First-principles data

formula, space group, case, method, remark, result, expt.
Bi₄S₃Te₃, -, "two-dimensional crystal, biaxial strain ε_∥ = +1.6%", PBEsol, -, electron effective mass 0.12 mₑ, -
NiCrO₂, P3m1, -, SevenNet-0 (machine-learned potential), -, V/N 9.7 Å3/atom, -
AlScLa₂O₆, P4/mmm, -, PBEsol, -, lowest zone-center optical phonon frequency (negative if imaginary) -193.7 1/cm, -
Al₄Ga₄P₇As, P3m1, -, PBE0@PBE, -, theoretical E_g 2.54 eV, -
ScNi, Pm3̄m, "(001)-plane biaxial strain: +3%, cell clamped out of plane", MS2, "doubtful: the k-mesh, or the interpolation on it, may be too coarse", DOS within ~0.2 eV of E_F 0.690 states/eV per atom, -
α-Ga₂O₃, -, -, HSE06@PBE, -, theoretical E_g (direct) 4.663 eV, smallest direct gap 5.32 eV (corundum)
TiHf₃N₄, C2/m, "(010) biaxial strain, ε = +0.75%", PBE, -, theoretical E_g 0.00 eV, -
SnTiSr₂O₆, C2/m, -, PBE, -, V/N 13.0 Å3/atom, -